Compound & Space group & Case & Method & Remark & Result \\
\hline
LaPdIn5 & P4/mmm & - & DFT-PBEsol & - & bulk modulus B0 70 GPa \\
CdLi4O3 & #166 & - & DFT-r2SCAN & - & hole polaron level depth (ε_pol − E_VBM) 1.28 eV; stabilisation energy of the self-trapped hole relative to the delocalised hole 0.409 eV \\
In3La9Ni2 & #164 & - & DFT-r2SCAN & - & bulk modulus B0 35 GPa \\
Ba2Ga & #139 & - & vdW-DF3-opt2 & - & ΔEf -0.3 eV per atom \\
(021) Ga3ZnZr3 surface & #63 & - & DFT-r2SCAN & - & specific surface energy 1.8 J/m^2 \\
C4GdLa & #65 & - & DFT-r2SCAN & - & total magnetic moment per atom 0.0 Bohr magnetons per atom \\
Mg3P2 & Ia-3 & Ge on P's site & the study of a defect (r2SCAN+rVV10, against HSE06's band edges) & - & defect formation energy at mid-gap under the most favorable growth conditions 1.45 eV \\
(001) BiLu5Pd2 surface & #140 & - & DFT-r2SCAN & - & specific surface energy 0.9 J/m^2 \\
MgPdSr & #62 & - & DFT-r2SCAN & - & V/N 25 A^3/atom \\
B2Fe6Ga & #71 & - & DFT-r2SCAN & - & V/N 10 A^3/atom \\
O9Sr3W2 & #15 & interstitial Br (Br_i) & r2SCAN, against HSE06's band edges & - & donor transition level below the conduction band minimum 2.42 eV; acceptor charge transition level referenced to the VBM 1.87 eV; ionization energy of the deepest defect level, measured from the nearer band edge 1.87 eV \\
Nd4PbTe3 & #139 & - & DFT-r2SCAN & 4f moments left out & total magnetic moment per atom 0.0 Bohr magnetons per atom \\
Ba2S6Y3 & #12 & - & r2SCAN+rVV10 & - & ΔEf -2.4 eV per atom \\
(11-2) Ga3N20O56V surface & #5 & - & r2SCAN+rVV10 & perhaps lowered by a distortion & specific surface energy 0.2 J/m^2 \\
rubidium dichromate & #2 & - & DFT-r2SCAN & - & rigidity modulus 6 GPa; E 17 GPa \\
Ca3Cu12O48Sn16V & #42 & - & DFT-HSE06 & the magnetic order is undecided & total magnetic moment per atom 0.1 Bohr magnetons per atom \\
Al3N4Sc & #6 & - & G0W0 from r2SCAN & - & electron energy at the onset of rapid impact ionization from G0W0 7.8 eV; hole energy at the onset of rapid impact ionization from G₀W₀ 13.0 eV; electron lifetime τ(Ec + 15 eV) from G_0W_0 0.86 fs; calculated G0W0 band gap used for the impact ionization rates 5.36 eV \\
(01-11) CoGa3Lu2 surface & #164 & - & RPBE & on (01−11), with the saddle 1.04 eV below the gas & RPBE activation energy for CO2 dissociation from the gas phase 0.00 eV \\
F2O5Rb12 & #12 & - & DFT-HSE06 & - & calculated minimum vertical gap between the valence and conduction bands 2.11 eV \\
BrI2La2 & #166 & - & r2SCAN+rVV10 & - & bulk modulus B0 23 GPa \\
Ge2Ir2Sr & #139 & - & r2SCAN+rVV10 & - & bulk modulus B0 113 GPa \\
MgB7 & Imma & - & DFT-HSE06 & - & total magnetic moment per atom 0.0 Bohr magnetons per atom \\
Sc4Pt2GeAs & Pm & - & DFT-r2SCAN & - & rigidity modulus 52 GPa; E 135 GPa \\
Ruddlesden–Popper KLaO4Ti & - & - & r2SCAN+rVV10 & - & total magnetic moment per atom 0.0 Bohr magnetons per atom \\